## clean (110)-oriented RuAl surface, C atom (bonded to H and 2 C, and to Ru of the surface; one of 4 alike) of intact adsorbed CpH, at a coverage of 1.00/nm²
r2SCAN ΔSCF on r2SCAN+rVV10 geometries results
remark: not checked against measurements
core-level C 1s binding-energy shift (relative to C bonded to H and 2 C in gaseous CpH, 1.35 and 1.50 Å from its heavy neighbours, after adding the adsorbate-free surface's work function): -1.57 eV
initial-state part of the C 1s shift (relative to C bonded to H and 2 C in gaseous CpH, 1.35 and 1.50 Å from its heavy neighbours, after adding the adsorbate-free surface's work function): 1.23 eV
final-state (screening) part of the C 1s shift (relative to C bonded to H and 2 C in gaseous CpH, 1.35 and 1.50 Å from its heavy neighbours, after adding the adsorbate-free surface's work function): -2.80 eV

## HfO2(-111) (monoclinic, hydroxylated, 2.3 terminal OH nm⁻² + 2.3 bridging OH nm⁻²), C atom (in C3H9HfNO; bonded to 2 H, N and C) of the adsorbed product of the step (O)2Hf(NEtMe)2* + H2O → (O)2Hf(NEtMe)(OH)* + HNEtMe (earlier: Hf(NEtMe)4 binds at O-H and loses NEtMe as HNEtMe, then the grafted group loses NEtMe as HNEtMe to another O-H), at a coverage of 0.76/nm²
HSE06 ΔSCF on r2SCAN+rVV10 geometries results
remark: not checked against measurements; the product may have lower forms
C 1s core-level shift with respect to C bound to 2 H, N and C in gaseous TEMAH: -0.04 eV

## α-cristobalite SiO2(101) with 4.9 single silanols per nm², C atom (bonded to 3 H and C; one of 8 alike) of intact adsorbed Hf(OiPr)4, coverage 0.61 per nm²
HSE06 ΔSCF on r2SCAN+rVV10 geometries results
remark: not checked against measurements; at best metastable, as a reacted form is lower
core-level C 1s binding-energy shift (relative to C bonded to 3 H and C in gaseous Hf(OiPr)4): -0.21 eV

## amorphous Al2O3 with a surface OH density of 7.2 nm⁻², C atom (bonded to 3 H and N; C-N 1.46 Å) of intact adsorbed Mo(NMe2)4, at a coverage of 0.90/nm²
r2SCAN ΔSCF on r2SCAN+rVV10 geometries results
remark: not checked against measurements; one small patch, and a learned potential made the glass; the surface is metastable, as it has a lower form; at best metastable, as a reacted form is lower
core-level C 1s binding-energy shift (relative to C bonded to 3 H and N in gaseous Mo(NMe2)4): -0.48 eV
initial-state part of the C 1s shift (relative to C bonded to 3 H and N in gaseous Mo(NMe2)4): 0.42 eV
final-state (screening) part of the C 1s shift (relative to C bonded to 3 H and N in gaseous Mo(NMe2)4): -0.90 eV